Computed values

According to r2SCAN, Ni4LuAs2 (P42/mnm, no. 136) has a spectral extent of optical hyperbolicity of 0.00 eV and an average imaginary part of the interband relative permittivity (800–2500 nm) of 42.
At the r2SCAN shifted to the HSE06 gap level, β-Lu2Si2O7 shows a direct absorption edge (α = 1 μm⁻¹) of 7.09 eV, a computed E_onset − Eg of 0.55 eV, a direct absorption edge (α = 10 μm⁻¹) of 7.98 eV, a linear absorption coefficient (direct transitions, 589 nm) of 0.00 per μm and an ideal solar cell efficiency for a 0.5 μm thick absorber with direct absorption only of 0.0 %.
According to r2SCAN, HfTi2InC (P4/mmm) has a NN Ti–C separation of 2.13 Å, a NN Hf–C separation of 2.25 Å and a NN Hf–In separation of 3.01 Å.
According to r2SCAN, InNb6Te8 (P-6) has a plasma frequency of 1.95 eV, a square root of the mean-square Fermi velocity of 3.19 ×10⁵ m/s, a ρλ of 44.3 ×10⁻¹⁶ Ω m², an ωp,min of 0.45 eV, a largest principal plasma frequency of 3.32 eV and a figure of merit ρλ along the optimal transport axis of 15.6 ×10⁻¹⁶ Ω m².
At the r2SCAN+rVV10 level, Fr3LaBi2O6 (P-3m1) shows a mn* parallel to the (001) plane of 1.6 m0 and an electron effective mass along [001] of 6.3 m0.
At the r2SCAN level, GdFeB4 (Pbam) shows an elastic constant C44 of 164 GPa, an elastic constant C55 of 169 GPa and an elastic constant C66 of 216 GPa.
At the r2SCAN level, Mo4CuGd2KO16 (C2/c, no. 15) shows a magnitude of CQ(Gd) of 153 MHz, a position of the highest-frequency peak in the gadolinium NQR spectrum of 80.0 MHz, an electric field gradient (EFG) Vzz at copper nuclei of 3.36 ×10²¹ V/m², a (Vxx − Vyy)/Vzz at the Cu site of 0.62, a magnitude of CQ(Cu) of 17.9 MHz and a position of the highest-frequency peak in the copper NQR spectrum of 9.51 MHz.
At the r2SCAN level, InPd12Mn3 (P4/mmm, no. 123) shows a modulus of rigidity of 50.9 GPa, a modulus of elasticity of 138 GPa, a Poisson's coefficient ν of 0.36, a volumetric mass density of 10.7 g/cm³, a bulk modulus of 161 GPa and an elastic anisotropy index Aᵁ of 1.4.
According to r2SCAN+U shifted to the HSE06 gap, FrFeC2O6 (R-3, no. 148) has a n∞ of 1.76, an optical dielectric constant of 3.08, a refractive index at a wavelength of 589 nm of 1.80, a static electronic birefringence of 0.198, a birefringence (λ = 589 nm) of 0.224 and an Abbe value of 19.
At the r2SCAN+rVV10 shifted to the HSE06 gap level, Y7PdBr12 (R-3) shows a refractive index for 589 nm light polarised normal to the c axis of 1.80 and a c-axis refractive index at 589 nm of 1.93.
According to r2SCAN+rVV10, La6YS8 (Fm-3m) (remark: metallic, and in good metals electrons carry most of the heat) has a bulk-to-shear modulus ratio of 1.86, a vl of 5.13 km s⁻¹, a shear wave velocity of 2.87 km s⁻¹, an average speed of sound of 3.20 km s⁻¹, a Debye temperature (ΘD) of 320 K and a minimum lattice contribution to the thermal conductivity of 0.68 W m-1 K-1.
According to r2SCAN, M'-fergusonite TaHoO4 has an average volume per atom of 12.1 Å³/atom.